First-principles data

Within r²SCAN, OsAl12 (space group Im-3) is found to have a net magnetization of 0.00 μB per atom.
Within r2SCAN+rVV10, Rh₃Si₂Te₄ (space group P2₁/c) is found to have a density of 7.82 g/cm^3, a decomposition energy (negative if stable) of 47 meV per atom, an atomisation energy per atom of 4.62 eV/atom and an electronic density of states at the Fermi level N(E_F) of 0.49 per eV per atom.
Pb₃ZnGe₃Si₂O₁₄ (space group P321) was studied in r²SCAN, where its average volume per atom equals 13.2 Å^3/atom.
BaNi₂B₂C (space group I4/mmm) was studied in r²SCAN, where its average volume per atom equals 12.6 Å^3/atom.
Within PBEsol against the same mixture, Li5AgO3 (space group C2/m) (compare: mixture) is found to have a PBEsol energy relative to the mixture of competing phases of 30 meV per atom.
Si: silicon with 3 B and 1 Ga added, and 3 Si removed, in charge state −1, structure a9f2c8 was studied in PBEsol, where its energy referenced to the starting point equals -0.94 eV.
Within r2SCAN+rVV10, KSiHS (space group Pnma) is found to have a density of 1.92 g/cm^3, a decomposition energy (negative if stable) of 69 meV per atom and an atomisation energy per atom of 3.51 eV/atom.
Cs₂NbVO₆ (space group P2₁/m) was studied in r2SCAN+rVV10, where its net magnetization equals 0.00 μB per atom.
−0.2% strained Pd(111) with a surface layer of Cu and a subsurface layer of Ir (T = 190 °C) was studied in RPBE harmonic vibrations, where its atop M–CO stretch frequency equals 425 cm⁻¹ and its C–O stretching wavenumber of CO adsorbed at a top site equals 2042 cm⁻¹.
Within r²SCAN, Ca₃O₂(OH)₂ (space group R3̄m) is found to have a calculated energy band gap of 4.83 eV.
Within PBEsol, HfO2: polar orthorhombic HfO2 with 1 H added, in charge state +1, structure c37ad4 is found to have an energy referenced to the starting point of -0.67 eV.
Within GGA-PBE, the L12 Pt₃Zn (2 2 1) surface (space group Pm3̄m) is found to have a surface energy σ of 1.54 J m-2.